DFT results

orthorhombic cadmium monosulfide (space group Imm2), at a (110) biaxial strain of +0.75%; mBJ; calculated max. energy gap near EF 2.596 eV; calculated energy gap between occupied and unoccupied states 2.596 eV [experiment: unstrained CdS (phase not stated): band gap = 2.4 eV (direct, bulk)]
rhombohedral InSeTeY (space group R3m), neutral antisite Y on the In sublattice (Y_In), periodic cell with 28 atoms; r²SCAN; calculated max. energy gap near EF 0.380 eV; calculated energy gap between occupied and unoccupied states 0.000 eV
MgCd5S3Se3 (space group Pm); HSE06@PBE; calculated max. energy gap near EF 1.880 eV; calculated energy gap between occupied and unoccupied states 1.880 eV
triclinic Ga2SSe2 (space group P1); GLLB-SC; calculated max. energy gap near EF 2.154 eV; calculated energy gap between occupied and unoccupied states 2.154 eV
orthorhombic GeSi (space group Pmma), neutral antisite Si on the Ge sublattice (Si_Ge), periodic cell with 32 atoms; PBE; calculated max. energy gap near EF 0.329 eV; calculated energy gap between occupied and unoccupied states 0.329 eV [experiment: Si0.5Ge0.5 (alloy, amorphous): optical gap = 1.43 eV (film, hydrogenated a-Si,Ge:H, about 50 at.% Ge, magnetron sputtered, Tauc plot)]
hafnium(IV) selenide, ultrathin sheet, at an in-plane biaxial strain of -0.8%; PBE; calculated max. energy gap near EF 0.368 eV; calculated energy gap between occupied and unoccupied states 0.368 eV
rhombohedral KLiO6Ta2 (space group R3), Sr on the K site (Sr_K), substituted fraction x = 1/4; PBE; calculated max. energy gap near EF 2.521 eV; calculated energy gap between occupied and unoccupied states 0.000 eV
rhombohedral SSeZn2 (space group R3m), neutral S vacancy (V_S), periodic cell with 28 atoms; PBE0@PBE; calculated max. energy gap near EF 3.392 eV; calculated energy gap between occupied and unoccupied states 3.392 eV
kyanite (Al2O5Si), Ga on the Si site (Ga_Si) (site 2 of 2), substituted fraction x = 1/4; PBEsol; calculated max. energy gap near EF 4.983 eV; calculated energy gap between occupied and unoccupied states 0.000 eV [experiment: undoped Al2O5Si (kyanite, P-1): band gap = 9.4 eV (300 K, normal-incidence specular reflectance)]
rutile zinc(II) fluoride, Hg on the Zn site (Hg_Zn), substituted fraction x = 1/16; PBE0@PBE; calculated max. energy gap near EF 6.082 eV; calculated energy gap between occupied and unoccupied states 6.082 eV [experiment: undoped ZnF2 (P42/mnm): band gap = 7.0 eV]
triclinic silicon(IV) oxide (space group P-1), Bi on the Si site (Bi_Si) (site 1 of 2), substituted fraction x = 1/12; PBE; calculated max. energy gap near EF 4.044 eV; calculated energy gap between occupied and unoccupied states 0.438 eV [experiment: undoped SiO2 (amorphous, fused silica): band gap = 9.0 eV (298 K)]
monoclinic hafnium titanate (space group P2_1); HSE06; calculated max. energy gap near EF 4.026 eV; calculated energy gap between occupied and unoccupied states 4.026 eV [experiment: HfTiO4 (orthorhombic, Pbcn): optical gap = 3.42 eV (film, annealed, indirect allowed transition, XPS Hf:Ti 0.38:0.62, optical absorption)]